{"formula": "Al4N3P", "sg": "Cm", "xc": "DFT (PBEsol)", "ΔEf [eV per atom]": -1.01}